Formula & Space group & System & Method & Remark & Formation energy per atom [eV atom⁻¹] \\
\hline
La$_{3}$As$_{2}$S & P$\bar{3}$m1, trigonal & - & r2SCAN+SOC & doubtful: it includes the strain energy of another functional's geometry & -2.1 \\
CaMg$_{4}$Au$_{2}$ & P4$_{2}$/mnm, tetragonal & - & HSE06 & doubtful: it includes the strain energy of another functional's geometry & -0.5 \\
Ag$_{2}$In$_{4}$BiSbTe$_{4}$ & C222, orthorhombic & - & PET-OMat-S (machine-learned potential) & - & -0.2 \\
CdSn$_{3}$Se$_{4}$ & P4/mmm, tetragonal & - & r2SCAN+SOC & doubtful: it includes the strain energy of another functional's geometry & -0.4 \\
MnIrCl$_{6}$ & C2, monoclinic & - & rev-vdW-DF2 & - & -0.9 \\
CoAu$_{8}$ & I4/mmm, tetragonal & - & r2SCAN+rVV10 & not the ground state; doubtful: the run may have ended in a false, metastable or unconverged electronic or spin state & 0.1 \\
Sc$_{3}$PdPt$_{2}$Sn$_{3}$ & P$\bar{6}$2m, hexagonal & - & TM & doubtful: it includes the strain energy of another functional's geometry & -1.0 \\
Ir$_{2}$BiAsS$_{2}$ & P2$_{1}$, monoclinic & - & r²SCAN & - & -0.5 \\
Rh$_{2}$CoRu$_{5}$Ni$_{4}$ & Cm, monoclinic & - & HSE06 & doubtful: it includes the strain energy of another functional's geometry & 0.1 \\
CaCuBi & P$\bar{6}$2m, hexagonal & - & r²SCAN & - & -0.5 \\
CuNi$_{2}$GeO$_{6}$ & R3, rhombohedral & - & r²SCAN & - & -1.2 \\
Hf10Ga6C & P-31m & - & PET-OMat-S (machine-learned potential) & - & -0.5 \\
SnInSbTe$_{4}$ & R3m, rhombohedral & sheet, number of layers: 1 & rev-vdW-DF2 & - & -0.2 \\
Ta$_{10}$Ge$_{7}$ & P$\bar{3}$1m, trigonal & - & r2SCAN-L & doubtful: it includes the strain energy of another functional's geometry & -0.3 \\
ilmenite-type magnesium metastannate & - & - & SevenNet-0 (machine-learned potential) & - & -2.1 \\
TiZr$_{2}$TaSe$_{8}$ & P2/m, monoclinic & - & HSE06+D3(BJ) & - & -1.3 \\
HfZr$_{5}$C$_{4}$N$_{2}$ & C2/m, monoclinic & - & SevenNet-l3i5 (machine-learned potential) & - & -1.2 \\
La$_{4}$Pd$_{3}$Rh & Cm, monoclinic & - & MACE-MPA-0 (machine-learned potential) & - & -0.8 \\
Bi2Sb2STe5 & P2/m & - & r2SCAN+D3(BJ) & - & -0.2 \\
WRh$_{3}$ & P6$_{3}$/mmc, hexagonal & - & TM & doubtful: it includes the strain energy of another functional's geometry & -0.3 \\
Pd3ZnIn2 & P4/mmm & - & SevenNet-l3i5 (machine-learned potential) & doubtful: it relaxed to a cell whose proportions differ from the given one's by over 8% & -0.5 \\
Ca$_{4}$GeTe$_{5}$ & I4, tetragonal & - & PBEsol & - & -1.3 \\
Sb$_{6}$SeS$_{5}$ & P1, triclinic & - & HSE06+D3(BJ) & doubtful: it includes the strain energy of another functional's geometry & -0.1 \\
RhCoRu$_{2}$Ni$_{2}$ & Cm, monoclinic & - & SevenNet-0 (machine-learned potential) & - & 0.1 \\
Y$_{4}$Fe$_{4}$InGa & C2/m, monoclinic & - & r2SCAN+rVV10 & - & 0.0 \\
Pt4TiPd3Si2Ge2 & I4mm & - & PBEsol & - & -0.6 \\
cesium manganese bromide (CsMnBr$_{3}$) & P6$_{3}$/mmc, hexagonal & - & r²SCAN & not the ground state & -1.7 \\
MgCdTaPd$_{9}$ & I4/mmm, tetragonal & - & r²SCAN & - & -0.5 \\
ZrSnS4 & Imma & - & LDA & doubtful: it includes the strain energy of another functional's geometry & -1.0 \\
Sc$_{2}$AsSe & R$\bar{3}$m, rhombohedral & - & HSE06 & doubtful: it includes the strain energy of another functional's geometry & -1.7 \\
TaW2MoN4 & P-6m2 & - & PBEsol & - & -0.7 \\
Nb$_{2}$Se$_{3}$ & P3m1, trigonal & - & rMS-RPBEl & doubtful: it includes the strain energy of another functional's geometry & -0.7 \\